Calculated properties

According to G0W0@ωB97X-D3(BJ)//ωB97X-D3(BJ), gaseous InMe3(C2H4) (name: (ethylene)trimethylindium) has a binding energy of occupied level 1 (counted from the highest, with levels of like energy grouped) of 8.9 eV. At the G0W0@ωB97X-D3(BJ)//ωB97X-D3(BJ) level, gaseous NiCl2(OMe2) (name: dichloro(dimethyl ether)nickel) (remark: not checked against measurements) shows a binding energy of occupied level 1 (counted from the highest, with levels of like energy grouped) of 10.4 eV, a binding energy of occupied level 2 (counted from the highest, with levels of like energy grouped) of 10.7 eV, a binding energy of occupied level 3 (counted from the highest, with levels of like energy grouped) of 10.9 eV, a binding energy of occupied level 4 (counted from the highest, with levels of like energy grouped) of 10.9 eV, a binding energy of occupied level 5 (counted from the highest, with levels of like energy grouped) of 10.9 eV and a binding energy of occupied level 6 (counted from the highest, with levels of like energy grouped) of 11.3 eV. According to G0W0@ωB97X-D3(BJ)//ωB97X-D3(BJ), gaseous ZrH (name: zirconium monohydride) (remark: not checked against measurements; a ground state's spin is unsure) has a binding energy of occupied level 1 (counted from the highest, with levels of like energy grouped) of 6.6 eV, a binding energy of occupied level 2 (counted from the highest, with levels of like energy grouped) of 6.7 eV, a binding energy of occupied level 3 (counted from the highest, with levels of like energy grouped) of 9.4 eV, a binding energy of occupied level 4 (counted from the highest, with levels of like energy grouped) of 9.7 eV, a binding energy of occupied level 5 (counted from the highest, with levels of like energy grouped) of 35.1 eV and a binding energy of occupied level 6 (counted from the highest, with levels of like energy grouped) of 36.6 eV. According to G0W0@ωB97X-D3(BJ)//ωB97X-D3(BJ), gaseous ZrCl3(NHtBu) (name: (tert-butylamido)trichlorozirconium) (remark: not checked against measurements) has a binding energy of occupied level 1 (counted from the highest, with levels of like energy grouped) of 9.7 eV, a binding energy of occupied level 2 (counted from the highest, with levels of like energy grouped) of 11.5 eV, a binding energy of occupied level 3 (counted from the highest, with levels of like energy grouped) of 11.8 eV, a binding energy of occupied level 4 (counted from the highest, with levels of like energy grouped) of 11.8 eV, a binding energy of occupied level 5 (counted from the highest, with levels of like energy grouped) of 12.2 eV and a binding energy of occupied level 6 (counted from the highest, with levels of like energy grouped) of 12.3 eV. At the G0W0@ωB97X-D3(BJ)//ωB97X-D3(BJ) level, gaseous ZnEt(tBu) (name: (tert-butyl)(ethyl)zinc) shows a binding energy of occupied level 1 (counted from the highest, with levels of like energy grouped) of 8.3 eV. According to G0W0@ωB97X-D3(BJ)//ωB97X-D3(BJ), gaseous YHEt2 (name: diethylhydridoyttrium) (remark: not checked against measurements) has a binding energy of occupied level 1 (counted from the highest, with levels of like energy grouped) of 8.2 eV, a binding energy of occupied level 2 (counted from the highest, with levels of like energy grouped) of 8.3 eV, a binding energy of occupied level 3 (counted from the highest, with levels of like energy grouped) of 9.1 eV, a binding energy of occupied level 4 (counted from the highest, with levels of like energy grouped) of 12.5 eV, a binding energy of occupied level 5 (counted from the highest, with levels of like energy grouped) of 13.1 eV and a binding energy of occupied level 6 (counted from the highest, with levels of like energy grouped) of 14.8 eV. At the G0W0@ωB97X-D3(BJ)//ωB97X-D3(BJ) level, gaseous BMe(OH) (name: hydroxo(methyl)boron) (remark: not checked against measurements) shows a binding energy of occupied level 1 (counted from the highest, with levels of like energy grouped) of 7.9 eV, a binding energy of occupied level 2 (counted from the highest, with levels of like energy grouped) of 13.2 eV, a binding energy of occupied level 3 (counted from the highest, with levels of like energy grouped) of 13.5 eV, a binding energy of occupied level 4 (counted from the highest, with levels of like energy grouped) of 13.6 eV, a binding energy of occupied level 5 (counted from the highest, with levels of like energy grouped) of 14.3 eV and a binding energy of occupied level 6 (counted from the highest, with levels of like energy grouped) of 14.6 eV. According to G0W0@ωB97X-D3(BJ)//ωB97X-D3(BJ), gaseous ZnF(acac) (name: (acetylacetonato)fluorozinc) has a binding energy of occupied level 1 (counted from the highest, with levels of like energy grouped) of 9.4 eV. At the G0W0@ωB97X-D3(BJ)//ωB97X-D3(BJ) level, gaseous AlCl(OEt) (name: chloro(ethoxo)aluminium) (remark: not checked against measurements) shows a binding energy of occupied level 1 (counted from the highest, with levels of like energy grouped) of 8.9 eV, a binding energy of occupied level 2 (counted from the highest, with levels of like energy grouped) of 11.0 eV, a binding energy of occupied level 3 (counted from the highest, with levels of like energy grouped) of 11.2 eV, a binding energy of occupied level 4 (counted from the highest, with levels of like energy grouped) of 12.1 eV, a binding energy of occupied level 5 (counted from the highest, with levels of like energy grouped) of 13.6 eV and a binding energy of occupied level 6 (counted from the highest, with levels of like energy grouped) of 14.1 eV. According to G0W0@ωB97X-D3(BJ)//ωB97X-D3(BJ), gaseous In(O2CH)2 (name: bis(formato)indium) (remark: not checked against measurements) has a binding energy of occupied level 1 (counted from the highest, with levels of like energy grouped) of 8.8 eV, a binding energy of occupied level 2 (counted from the highest, with levels of like energy grouped) of 11.3 eV, a binding energy of occupied level 3 (counted from the highest, with levels of like energy grouped) of 11.6 eV, a binding energy of occupied level 4 (counted from the highest, with levels of like energy grouped) of 11.8 eV, a binding energy of occupied level 5 (counted from the highest, with levels of like energy grouped) of 12.2 eV and a binding energy of occupied level 6 (counted from the highest, with levels of like energy grouped) of 13.6 eV. At the G0W0@ωB97X-D3(BJ)//ωB97X-D3(BJ) level, gaseous AuCl(N2) (name: chloro(dinitrogen)gold) (remark: not checked against measurements) shows a binding energy of occupied level 1 (counted from the highest, with levels of like energy grouped) of 10.2 eV, a binding energy of occupied level 2 (counted from the highest, with levels of like energy grouped) of 10.7 eV, a binding energy of occupied level 3 (counted from the highest, with levels of like energy grouped) of 12.0 eV, a binding energy of occupied level 4 (counted from the highest, with levels of like energy grouped) of 13.0 eV, a binding energy of occupied level 5 (counted from the highest, with levels of like energy grouped) of 13.0 eV and a binding energy of occupied level 6 (counted from the highest, with levels of like energy grouped) of 17.8 eV. At the G0W0@ωB97X-D3(BJ)//ωB97X-D3(BJ) level, gaseous GeF(NH2) (name: amidofluorogermanium) shows a binding energy of occupied level 1 (counted from the highest, with levels of like energy grouped) of 10.4 eV, a binding energy of occupied level 2 (counted from the highest, with levels of like energy grouped) of 10.6 eV, a binding energy of occupied level 3 (counted from the highest, with levels of like energy grouped) of 14.0 eV, a binding energy of occupied level 4 (counted from the highest, with levels of like energy grouped) of 14.9 eV, a binding energy of occupied level 5 (counted from the highest, with levels of like energy grouped) of 17.1 eV and a binding energy of occupied level 6 (counted from the highest, with levels of like energy grouped) of 17.9 eV. According to G0W0@ωB97X-D3(BJ)//ωB97X-D3(BJ), gaseous Ni(CO)3(PF3) (name: tricarbonyl(trifluorophosphine)nickel) (remark: not checked against measurements) has a binding energy of occupied level 1 (counted from the highest, with levels of like energy grouped) of 8.7 eV, a binding energy of occupied level 2 (counted from the highest, with levels of like energy grouped) of 8.8 eV, a binding energy of occupied level 3 (counted from the highest, with levels of like energy grouped) of 9.7 eV, a binding energy of occupied level 4 (counted from the highest, with levels of like energy grouped) of 13.1 eV, a binding energy of occupied level 5 (counted from the highest, with levels of like energy grouped) of 15.7 eV and a binding energy of occupied level 6 (counted from the highest, with levels of like energy grouped) of 16.4 eV. At the G0W0@ωB97X-D3(BJ)//ωB97X-D3(BJ) level, gaseous V(OMe)2 (name: dimethoxovanadium) (remark: not checked against measurements) shows a binding energy of occupied level 1 (counted from the highest, with levels of like energy grouped) of 7.4 eV, a binding energy of occupied level 2 (counted from the highest, with levels of like energy grouped) of 8.0 eV, a binding energy of occupied level 3 (counted from the highest, with levels of like energy grouped) of 10.3 eV, a binding energy of occupied level 4 (counted from the highest, with levels of like energy grouped) of 10.9 eV, a binding energy of occupied level 5 (counted from the highest, with levels of like energy grouped) of 14.6 eV and a binding energy of occupied level 6 (counted from the highest, with levels of like energy grouped) of 15.3 eV. According to G0W0@ωB97X-D3(BJ)//ωB97X-D3(BJ), gaseous Co(vtms)(CO)2(NO) (name: dicarbonyl(nitrosyl)(vinyltrimethylsilane)cobalt) (remark: not checked against measurements; spin-contaminated) has a binding energy of occupied level 1 (counted from the highest, with levels of like energy grouped) of 7.8 eV, a binding energy of occupied level 2 (counted from the highest, with levels of like energy grouped) of 7.9 eV, a binding energy of occupied level 3 (counted from the highest, with levels of like energy grouped) of 8.2 eV, a binding energy of occupied level 4 (counted from the highest, with levels of like energy grouped) of 8.7 eV, a binding energy of occupied level 5 (counted from the highest, with levels of like energy grouped) of 8.7 eV and a binding energy of occupied level 6 (counted from the highest, with levels of like energy grouped) of 8.7 eV. According to G0W0@ωB97X-D3(BJ)//ωB97X-D3(BJ), gaseous Rh(O2CH)2 (name: bis(formato)rhodium) (remark: not checked against measurements) has a binding energy of occupied level 1 (counted from the highest, with levels of like energy grouped) of 9.7 eV, a binding energy of occupied level 2 (counted from the highest, with levels of like energy grouped) of 10.1 eV, a binding energy of occupied level 3 (counted from the highest, with levels of like energy grouped) of 10.5 eV, a binding energy of occupied level 4 (counted from the highest, with levels of like energy grouped) of 10.9 eV, a binding energy of occupied level 5 (counted from the highest, with levels of like energy grouped) of 11.6 eV and a binding energy of occupied level 6 (counted from the highest, with levels of like energy grouped) of 12.0 eV. According to G0W0@ωB97X-D3(BJ)//ωB97X-D3(BJ), gaseous W(CO)2(N2) (name: dicarbonyl(dinitrogen)tungsten) (remark: not checked against measurements) has a binding energy of occupied level 1 (counted from the highest, with levels of like energy grouped) of 7.4 eV, a binding energy of occupied level 2 (counted from the highest, with levels of like energy grouped) of 7.6 eV, a binding energy of occupied level 3 (counted from the highest, with levels of like energy grouped) of 7.8 eV, a binding energy of occupied level 4 (counted from the highest, with levels of like energy grouped) of 13.8 eV, a binding energy of occupied level 5 (counted from the highest, with levels of like energy grouped) of 14.3 eV and a binding energy of occupied level 6 (counted from the highest, with levels of like energy grouped) of 14.8 eV. According to G0W0@ωB97X-D3(BJ)//ωB97X-D3(BJ), gaseous In(acac) (name: (acetylacetonato)indium) has a binding energy of occupied level 1 (counted from the highest, with levels of like energy grouped) of 8.6 eV. According to G0W0@ωB97X-D3(BJ)//ωB97X-D3(BJ), gaseous HfCl4 (name: hafnium tetrachloride) (remark: not checked against measurements) has a binding energy of occupied level 1 (counted from the highest, with levels of like energy grouped) of 12.2 eV, a binding energy of occupied level 2 (counted from the highest, with levels of like energy grouped) of 12.9 eV, a binding energy of occupied level 3 (counted from the highest, with levels of like energy grouped) of 13.3 eV, a binding energy of occupied level 4 (counted from the highest, with levels of like energy grouped) of 13.6 eV, a binding energy of occupied level 5 (counted from the highest, with levels of like energy grouped) of 14.4 eV and a binding energy of occupied level 6 (counted from the highest, with levels of like energy grouped) of 25.1 eV. According to G0W0@ωB97X-D3(BJ)//ωB97X-D3(BJ), gaseous Ti(NH2)3(NMe2) (name: triamido(dimethylamido)titanium) (remark: not checked against measurements) has a binding energy of occupied level 1 (counted from the highest, with levels of like energy grouped) of 8.4 eV, a binding energy of occupied level 2 (counted from the highest, with levels of like energy grouped) of 8.9 eV, a binding energy of occupied level 3 (counted from the highest, with levels of like energy grouped) of 9.7 eV, a binding energy of occupied level 4 (counted from the highest, with levels of like energy grouped) of 11.2 eV, a binding energy of occupied level 5 (counted from the highest, with levels of like energy grouped) of 12.2 eV and a binding energy of occupied level 6 (counted from the highest, with levels of like energy grouped) of 12.9 eV. According to G0W0@ωB97X-D3(BJ)//ωB97X-D3(BJ), gaseous Al(vinyl)Cl2 (name: dichloro(vinyl)aluminium) has a binding energy of occupied level 1 (counted from the highest, with levels of like energy grouped) of 10.9 eV. At the G0W0@ωB97X-D3(BJ)//ωB97X-D3(BJ) level, gaseous WSF2 (name: difluorosulfidotungsten) (remark: not checked against measurements) shows a binding energy of occupied level 1 (counted from the highest, with levels of like energy grouped) of 8.6 eV, a binding energy of occupied level 2 (counted from the highest, with levels of like energy grouped) of 11.1 eV, a binding energy of occupied level 3 (counted from the highest, with levels of like energy grouped) of 11.3 eV, a binding energy of occupied level 4 (counted from the highest, with levels of like energy grouped) of 12.3 eV, a binding energy of occupied level 5 (counted from the highest, with levels of like energy grouped) of 16.1 eV and a binding energy of occupied level 6 (counted from the highest, with levels of like energy grouped) of 16.5 eV. At the G0W0@ωB97X-D3(BJ)//ωB97X-D3(BJ) level, gaseous SnMe3(SiMe3) (name: trimethyl(trimethylsilyl)tin) shows a binding energy of occupied level 1 (counted from the highest, with levels of like energy grouped) of 8.7 eV. At the G0W0@ωB97X-D3(BJ)//ωB97X-D3(BJ) level, gaseous Zn(acac)2 (name: bis(acetylacetonato)zinc) shows a binding energy of occupied level 1 (counted from the highest, with levels of like energy grouped) of 8.6 eV. According to G0W0@ωB97X-D3(BJ)//ωB97X-D3(BJ), gaseous ZrCl2 (name: zirconium dichloride) (remark: not checked against measurements) has a binding energy of occupied level 1 (counted from the highest, with levels of like energy grouped) of 7.6 eV, a binding energy of occupied level 2 (counted from the highest, with levels of like energy grouped) of 8.0 eV, a binding energy of occupied level 3 (counted from the highest, with levels of like energy grouped) of 11.9 eV, a binding energy of occupied level 4 (counted from the highest, with levels of like energy grouped) of 12.2 eV, a binding energy of occupied level 5 (counted from the highest, with levels of like energy grouped) of 12.4 eV and a binding energy of occupied level 6 (counted from the highest, with levels of like energy grouped) of 13.3 eV. At the G0W0@ωB97X-D3(BJ)//ωB97X-D3(BJ) level, gaseous BMe3(NH3) (name: amminetrimethylboron) shows a binding energy of occupied level 1 (counted from the highest, with levels of like energy grouped) of 9.9 eV, a binding energy of occupied level 2 (counted from the highest, with levels of like energy grouped) of 11.5 eV, a binding energy of occupied level 3 (counted from the highest, with levels of like energy grouped) of 12.4 eV, a binding energy of occupied level 4 (counted from the highest, with levels of like energy grouped) of 12.7 eV, a binding energy of occupied level 5 (counted from the highest, with levels of like energy grouped) of 13.6 eV and a binding energy of occupied level 6 (counted from the highest, with levels of like energy grouped) of 14.0 eV. At the G0W0@ωB97X-D3(BJ)//ωB97X-D3(BJ) level, gaseous WH2Cl2 (name: dichlorodihydridotungsten) (remark: not checked against measurements) shows a binding energy of occupied level 1 (counted from the highest, with levels of like energy grouped) of 8.5 eV, a binding energy of occupied level 2 (counted from the highest, with levels of like energy grouped) of 9.0 eV, a binding energy of occupied level 3 (counted from the highest, with levels of like energy grouped) of 12.0 eV, a binding energy of occupied level 4 (counted from the highest, with levels of like energy grouped) of 12.3 eV, a binding energy of occupied level 5 (counted from the highest, with levels of like energy grouped) of 12.3 eV and a binding energy of occupied level 6 (counted from the highest, with levels of like energy grouped) of 12.5 eV. At the G0W0@ωB97X-D3(BJ)//ωB97X-D3(BJ) level, gaseous Rh(dmae)2 (name: bis(2-dimethylaminoethoxo)rhodium) (remark: not checked against measurements) shows a binding energy of occupied level 1 (counted from the highest, with levels of like energy grouped) of 6.8 eV, a binding energy of occupied level 2 (counted from the highest, with levels of like energy grouped) of 7.0 eV, a binding energy of occupied level 3 (counted from the highest, with levels of like energy grouped) of 7.1 eV, a binding energy of occupied level 4 (counted from the highest, with levels of like energy grouped) of 7.4 eV, a binding energy of occupied level 5 (counted from the highest, with levels of like energy grouped) of 7.8 eV and a binding energy of occupied level 6 (counted from the highest, with levels of like energy grouped) of 8.4 eV. At the G0W0@ωB97X-D3(BJ)//ωB97X-D3(BJ) level, gaseous SiMe3Cl (name: chlorotrimethylsilane) shows a binding energy of occupied level 1 (counted from the highest, with levels of like energy grouped) of 10.9 eV, a binding energy of occupied level 2 (counted from the highest, with levels of like energy grouped) of 12.2 eV, a binding energy of occupied level 3 (counted from the highest, with levels of like energy grouped) of 12.5 eV, a binding energy of occupied level 4 (counted from the highest, with levels of like energy grouped) of 13.9 eV, a binding energy of occupied level 5 (counted from the highest, with levels of like energy grouped) of 14.3 eV and a binding energy of occupied level 6 (counted from the highest, with levels of like energy grouped) of 14.8 eV. At the G0W0@ωB97X-D3(BJ)//ωB97X-D3(BJ) level, gaseous NbF4(OtBu) (name: (tert-butoxo)tetrafluoroniobium) (remark: not checked against measurements) shows a binding energy of occupied level 1 (counted from the highest, with levels of like energy grouped) of 12.1 eV, a binding energy of occupied level 2 (counted from the highest, with levels of like energy grouped) of 13.7 eV, a binding energy of occupied level 3 (counted from the highest, with levels of like energy grouped) of 13.9 eV, a binding energy of occupied level 4 (counted from the highest, with levels of like energy grouped) of 14.0 eV, a binding energy of occupied level 5 (counted from the highest, with levels of like energy grouped) of 14.3 eV and a binding energy of occupied level 6 (counted from the highest, with levels of like energy grouped) of 14.4 eV. According to G0W0@ωB97X-D3(BJ)//ωB97X-D3(BJ), gaseous TaCl3(NMe2) (name: trichloro(dimethylamido)tantalum) (remark: not checked against measurements) has a binding energy of occupied level 1 (counted from the highest, with levels of like energy grouped) of 6.8 eV, a binding energy of occupied level 2 (counted from the highest, with levels of like energy grouped) of 9.7 eV, a binding energy of occupied level 3 (counted from the highest, with levels of like energy grouped) of 11.5 eV, a binding energy of occupied level 4 (counted from the highest, with levels of like energy grouped) of 11.8 eV, a binding energy of occupied level 5 (counted from the highest, with levels of like energy grouped) of 12.0 eV and a binding energy of occupied level 6 (counted from the highest, with levels of like energy grouped) of 12.0 eV. According to G0W0@ωB97X-D3(BJ)//ωB97X-D3(BJ), gaseous AlH(OEt) (name: ethoxohydridoaluminium) (remark: not checked against measurements) has a binding energy of occupied level 1 (counted from the highest, with levels of like energy grouped) of 8.0 eV, a binding energy of occupied level 2 (counted from the highest, with levels of like energy grouped) of 10.9 eV, a binding energy of occupied level 3 (counted from the highest, with levels of like energy grouped) of 11.3 eV, a binding energy of occupied level 4 (counted from the highest, with levels of like energy grouped) of 12.0 eV, a binding energy of occupied level 5 (counted from the highest, with levels of like energy grouped) of 12.8 eV and a binding energy of occupied level 6 (counted from the highest, with levels of like energy grouped) of 13.5 eV.